Computed values

| compound | space group | case | functional | result |
|---|---|---|---|---|
| Nb3WMo4 | P4/mmm, No. 123 | - | MACE-MPA-0 (machine-learned potential) | energy of formation -0.11 eV/atom |
| Ba2HfSTe2Se | Immm, No. 71 | -0.8% biaxial strain parallel to (010) | r2SCAN meta-GGA | calculated smallest direct gap 0.533 eV |
| Y2VAsO8 | I-4, No. 82 | - | AM05 | calculated band gap 3.00 eV |
| Mg2C | Fm-3m | +1% uniaxial strain along [111] | r2SCAN meta-GGA | energy relative to the unstrained cell 0.611 meV/atom; uniaxial stress, positive in tension 1.478 GPa |